| Compound | Symmetry | Theory | Remark | Average volume per atom [Å^3/atom] |
|---|---|---|---|---|
| Mn₂SbVO₆ | P2₁/c, No. 14 | hybrid DFT (HSE06) | not the ground state | 10.8 |
| BaRuZnP | P4/nmm, No. 129 | DFT (PBEsol) | - | 23.1 |
| NiCu2 | P-3m1 | DFT (r2SCAN) | - | 11.0 |
| BaCaCoN₂ | C2/m, No. 12 | DFT (PBEsol) | - | 18.4 |
| TeSePtS₆ | Cm, No. 8 | rev-vdW-DF2 | doubtful: it relaxed to a cell whose proportions differ from the given one's by over 8% | 21.9 |
| Ag2Si4BiAs5 | P1 | DFT (PBEsol) | - | 23.4 |
| Al₃Ga₃S₆TeSe₂ | Cm, No. 8 | hybrid DFT (HSE06) | - | 23.8 |
| SrCoAsO6 | P312 | r2SCAN+rVV10 | - | 12.2 |